DFT results

With SevenNet-l3i5 (machine-learned potential), we obtain for monoclinic ordered In0.6Ga0.4As0.4Sb0.6 in Cm (-1.5% strain applied along the [100] axis) a volume of 30.8 Å3/atom.
Calculations on orthorhombic barium titanium oxide with GW (G0W0 from PBE) yield a theoretical lowest direct bandgap of 4.392 eV. Experimentally, BaTiO3 (P4mm) has a smallest direct gap of 3.05 eV (298 K, optical absorption).
Calculations on orthorhombic Fe2CoPt in Amm2 with DFT-PBEsol yield a net spin moment of 1.89 μB/atom.
With SCAN, we obtain for tetragonal ScYAl2N4 in P4/mmm a volume of 11.1 Å3/atom.
Calculations on Sc2NiZn in P63cm with DFT-PBE yield a formation energy from the elements of -0.34 eV per atom.
With PET-OMat-S (machine-learned potential), we obtain for rhombohedral Ta2CoNiSi2 in R3m a volume of 15.0 Å3/atom.
Calculations on HgTe in P3221 with DFT-PBE yield an a-axis length of 4.741 angstrom, a cell parameter along the c axis of 10.40 angstrom, a density of 8.072 g/cm³ and a mean NN distance of 2.737 angstrom. In experiments on HgTe (phase not stated), the density is 8.1 g/cm³ (4 K).
Calculations on rhombohedral HfNiSi4 in R-3m with DFT-PBEsol yield a volume of 15.2 Å3/atom.
With AM05, we obtain for orthorhombic HfPN3 in Amm2 an effective mass of electrons of 0.53 m_0.
With optB88-vdW, we obtain for monoclinic ordered NiSi0.25Ge0.75 in Pm ((010) biaxial strain, ε∥ = +2.4%, ε⊥ = 0) an average DOS within approximately ±0.2 eV of the Fermi level of 0.356 states/eV per atom.
Calculations on Sr3VIr2O9 in P63/mmc with DFT-r2SCAN yield a net spin moment of 0.07 μB/atom.
Calculations on tetragonal ordered Zr0.5Hf0.5S2 in P-4m2 with DFT-r2SCAN yield a theoretical lowest direct bandgap of 1.226 eV.
Calculations on trigonal GaAl5P3As3 in P3m1 with PET-OMat-S (machine-learned potential) yield a volume of 22.2 Å3/atom.
With DFT-PBEsol, we obtain for monoclinic Hf4AuAgAl6 in C2/m (+1% (001) biaxial strain) an a-axis length of 9.084 angstrom, a unit cell dimension b of 5.340 angstrom, a cell parameter along the c axis of 9.121 angstrom, a density of 9.445 g/cm³, a mean NN distance of 2.766 angstrom and a shortest bond length from Ag to its first coordination sphere of 2.599 angstrom.
With DFT-r2SCAN, we obtain for tetragonal Pb2HfRuO6 in P4/mmm (remark: doubtful) a net spin moment of 0.21 μB/atom.
Calculations on a two-dimensional (2D) nanosheet of bismuth(III) telluride with DFT-PBE yield a CBM depth below vacuum of 4.52 eV.
Calculations on PbCd4S5 in C2/m with DFT-r2SCAN yield a ⟨dNN⟩ (S site, 6-fold coordination) of 2.780 angstrom.
With DFT-PBE, we obtain for trigonal Au3AgIn in P3m1 (+2% (0001) biaxial strain) a theoretical E_gap of 0.00 eV.
With DFT-HSE06, we obtain for monoclinic TiPtS4 in P2/m a theoretical E_gap of 0.88 eV.
With DFT-PBEsol, we obtain for trigonal ordered In0.5Ga0.5As0.75P0.25 in P3m1 ((10-10) biaxial strain, ε∥ = +3%, ε⊥ = 0) an energy difference ΔE with respect to the unstrained lattice of 19.12 meV/atom and a half-trace of the in-plane stress tensor (compression negative) of 4.000 GPa.
Calculations on tetragonal TiMoCo6 in P4/mmm with EAM (force field) yield a compression modulus of 152 GPa.
With DFT-PBE, we obtain for rhombohedral Mg2Ni3P in R-3m (+1% strain applied along the [0001] axis) a volume of 13.1 Å3/atom.
Calculations on Sn2GeSi5 in Cm with DFT-r2SCAN (remark: doubtful: the gap is so narrow that the bands may be crossed or inverted) yield a theoretical E_gap of 0.11 eV.
Calculations on trigonal ordered ZrSSe0.5Te0.5 in P3m1 with PBE+D3(BJ) yield a volume of 24.0 Å3/atom.